Formula & Space group & Theory & Result \\
\hline
Ti$_{2}$Fe$_{2}$Co$_{2}$InAl & P$\bar{4}$m2 & r2SCAN meta-GGA & Neel temperature 702 K; mean field temperature 846 K; Curie Weiss temperature -28 K; magnon bandwidth 652 meV; fastest magnon speed 99 km/s; slowest magnon speed 75 km/s \\
BaCuCr2O8 & P-1 & r2SCAN meta-GGA & effective density of valence states at 300 K 2e+20 per cm³; distance to the next valence band of its spin 0.86 eV; distance to the valence top of the other spin 0.41 eV \\
Sr$_{2}$BeP$_{2}$ & Cmc2$_{1}$ & r2SCAN meta-GGA & bulk over shear modulus 1.61; longitudinal sound speed 5.17 km/s; transverse sound speed 3.01 km/s; mean sound speed 3.34 km/s; Debye temperature 341 K; minimum lattice thermal conductivity 0.73 W/(m K) \\
Sr$_{5}$MgIn$_{4}$ & P4/mmm & r2SCAN meta-GGA & width of hyperbolic range 0.00 eV; mean interband ε2 from 800 to 2500 nm 23 \\
Y$_{6}$Te$_{5}$S & C2/m & r²SCAN+rVV10 & electrons per atom (filled shells, Y 4d) 2.3; electrons per atom (filled shells, Te 5s) 1.6; band centre from the Fermi level (filled shells, Te 5s) -12.60 eV; electrons per atom (filled shells, Te 5p) 4.6; band centre from the Fermi level (filled shells, Te 5p) -4.24 eV; electrons per atom (filled shells, S 3p) 4.4 \\
Ca$_{2}$Cu$_{3}$AuSn$_{4}$ & P$\bar{4}$m2 & r2SCAN meta-GGA & interband ε2 (3 eV) 12; interband ε2 (5 eV) 5.7 \\
Pd6Ga2P & P-62m & r2SCAN meta-GGA & field gradient Vzz (Ga) 5.71 ×10²¹ V/m²; field gradient's asymmetry (Ga) 0.00; quadrupole coupling size (Ga) 23.6 MHz; highest NQR line (Ga) 11.8 MHz; field gradient Vzz (P) -0.52 ×10²¹ V/m²; field gradient's asymmetry (P) 0.00 \\
Sr$_{3}$La$_{3}$ScTe$_{8}$ & R$\bar{3}$m & r²SCAN+rVV10 & states at the Fermi level 0.38 per eV per atom \\
CuCr$_{2}$PaO$_{8}$ & I$\bar{4}$m2 & r²SCAN+U & largest spin moment within a sphere 1.44 μB \\
Sr$_{2}$Pd$_{3}$Ge$_{5}$ & Ibam & r2SCAN meta-GGA & field gradient Vzz (Sr) 1.45 ×10²¹ V/m²; field gradient's asymmetry (Sr) 0.73; quadrupole coupling size (Sr) 10.7 MHz; highest NQR line (Sr) 1.71 MHz \\
CaLaTiO$_{4}$ & Aem2 & r²SCAN+U & formation energy -3.4 eV/atom \\
Pa(SO$_{4}$)$_{2}$I & P$\bar{3}$m1 & r2SCAN meta-GGA & hole mass (in the ab plane) 10 m_e; hole mass (along c) 3.9 m_e \\
Na$_{3}$H$_{2}$F & P$\bar{3}$m1 & r²SCAN + spin-orbit coupling & r2SCAN gap with the coupling 4.20 eV \\
SrRhCu$_{2}$ & R3m & r2SCAN meta-GGA & mean interband ε2 from 800 to 2500 nm 19 \\
beta-KSiH$_{3}$ & Pnma & r2SCAN meta-GGA & calculated band gap 2.7 eV \\
Sr(H$_{2}$PO$_{4}$)$_{2}$ & P1 & r²SCAN+rVV10 & electron mass (at 15° from c) 0.50 m_e; electron mass (at 22° from [1−10]) 0.51 m_e; electron mass (at 25° from [110]) 0.53 m_e \\
TlBa$_{2}$YO$_{5}$ & Cmc2$_{1}$ & r2SCAN meta-GGA & mean electron effective mass 0.41 m_e \\
Ba$_{2}$Au$_{3}$Ga & Pmm2 & r2SCAN meta-GGA & field gradient Vzz (Ga) 9.68 ×10²¹ V/m²; field gradient's asymmetry (Ga) 0.15; quadrupole coupling size (Ga) 40.0 MHz; highest NQR line (Ga) 20.1 MHz \\
Na2UO3 & C2/m & r²SCAN+U & mean Bader basin volume (Na) 8.6 Å³; mean Bader basin volume (U) 17.3 Å³; mean Bader basin volume (O) 17.2 Å³ \\
C$_{7}$H$_{7}$NO$_{5}$ & P2$_{1}$/c & HSE06 hybrid DFT & calculated least direct gap 4.89 eV; calculated band gap with spin-orbit coupling 4.78 eV \\
KInAs$_{2}$O$_{7}$ & P$\bar{1}$ & r2SCAN meta-GGA & volume 15 Å³/atom \\
Li4BaB2N4 & P-1 & r2SCAN meta-GGA & mean electron effective mass 1.20 m_e \\
SrW2Si2C & P4/mmm & r2SCAN meta-GGA & volume 17 Å³/atom \\
Tl$_{3}$FeO$_{6}$ & Cmc2$_{1}$ & r2SCAN meta-GGA & electrons per atom (filled shells, O 2p) 4.9; band centre from the Fermi level (filled shells, O 2p) -2.77 eV \\